DFT results

Compound & Theory & Remark & Result & experiment \\
\hline
fcc Co(100)/cubic GaAs(100) & r2SCAN+rVV10 with HSE06 band edges & this method failed a lab check: a barrier's change between two metals on one substrate & barrier height Φ_Bn 1.06 eV; barrier height Φ_Bp 0.25 eV & Co on GaAs: Schottky barrier for electrons = 0.86 eV (300 K, n-type; average where reported values spread), Schottky barrier for holes = 0.61 eV (p-type, I-V) \\
orthorhombic Cu₃Sn(100) on face-centered cubic Pd(111) & r2SCAN+rVV10 & - & work of separation 3.84 J/m^2; shortest interatomic distance across the interface 2.61 angstrom; contact potential V_c -0.58 eV & - \\
hexagonal TaSi₂(101̄1) on tetragonal Ta₅Si₃(110) & r2SCAN+rVV10 & - & work of separation 4.26 J/m^2; shortest interatomic distance across the interface 2.41 angstrom; contact potential V_c 0.75 eV & - \\
a-Sr₀.₈Al₀.₂O₁.₁/GaN insulator-semiconductor interface & dielectric-dependent PBE0 & a learned potential made the glass & calculated forbidden gap width of the dielectric 4.971 eV & - \\